First-principles data

According to DFT-PBEsol, Hg5Pb (130) in #59 has a vacuum work function of 4.19 eV.